First-principles data

Calculations on Zr3Ni4Bi4 in No. 121 (at 600 K) with r²SCAN yield a lattice thermal conductivity (k_L) of 3.1 W/(m K), an isotope-pure lattice thermal conductivity (LTC) of 3.1 W/(m K), a κ_L at 100 nm grain size of 2.0 W/(m K), a thermal diffusivity due to phonons of 1.6 mm²/s, a heat capacity at constant volume (C_v) of 1.91 MJ/(m³ K) and a mode-heat-capacity-weighted average anharmonic linewidth as a percentage of frequency of 1.4.
With r²SCAN, we obtain for SrLaGaO4 (strontium lanthanum gallate) in No. 107 (at 300 K) a κ_lat (a axis) of 4.1 W/(m K), a b-axis lattice thermal conductivity of 4.1 W/(m K) and a lattice thermal conductivity along the c axis of 4.0 W/(m K).
With r2SCAN+rVV10, we obtain for PrOI (praseodymium oxyiodide) in No. 129 (at 600 K) a lattice thermal conductivity (k_L) of 3.0 W/(m K), an isotope-pure lattice thermal conductivity (LTC) of 3.0 W/(m K), a κ_L at 100 nm grain size of 2.4 W/(m K), a thermal diffusivity due to phonons of 1.9 mm²/s, a heat capacity at constant volume (C_v) of 1.55 MJ/(m³ K) and a mode-heat-capacity-weighted average anharmonic linewidth as a percentage of frequency of 2.7.
With r2SCAN+rVV10, we obtain for MoO3-II in P21/m (at 600 K) a lattice thermal conductivity (k_L) of 4.8 W/(m K), an isotope-pure lattice thermal conductivity (LTC) of 4.8 W/(m K), a κ_L at 100 nm grain size of 4.1 W/(m K), a thermal diffusivity due to phonons of 1.6 mm²/s, a heat capacity at constant volume (C_v) of 3.01 MJ/(m³ K) and a mode-heat-capacity-weighted average anharmonic linewidth as a percentage of frequency of 4.4.